First-principles data

| crystal | space group | theory | result |
|---|---|---|---|
| Mg6RhPt | I4/mmm | r2SCAN | stiffness coefficient c11 121 GPa; stiffness coefficient c12 39.1 GPa; stiffness coefficient c13 50.0 GPa; stiffness coefficient c33 54.0 GPa; stiffness coefficient c44 54.9 GPa; stiffness coefficient c66 45.6 GPa |
| PaRuZn2 | P2_1/m | r2SCAN | optical dielectric constant (real part, 633 nm) 4.1; imaginary relative permittivity (2nk) at 633 nm 28 |
| Ti2V4As3N3 | C2/c | r2SCAN | plasma frequency 1.94 eV; Fermi velocity vF (rms) 2.04 ×10⁵ m/s; figure of merit ρ0λ 28.1 ×10⁻¹⁶ Ω m²; min. plasma freq. 1.91 eV; maximum plasma frequency 1.99 eV; best-axis ρλ 27.2 ×10⁻¹⁶ Ω m² |
| LiPt7 | Fm-3m | r2SCAN | calculated electronic band gap 0.00 eV |